Simulation summary

We ran DFT-HSE06 on substitutional gold on the hafnium site in monoclinic hafnium(IV) oxide (charge -2, spin 1/2, about C1 symmetry, nucleus: O with 3 Hf at 2.13 to 2.18 Å and 1 Au at 2.23 Å, 2.23 Å from the atom with the most spin) and found that its principal ¹⁷O hyperfine value (smallest in size) is -50.2 MHz, its principal ¹⁷O hyperfine value (middle in size) is -50.4 MHz, its principal ¹⁷O hyperfine value (largest in size) is -112 MHz and its core-polarization part of the isotropic ¹⁷O hyperfine coupling is 16.7 MHz.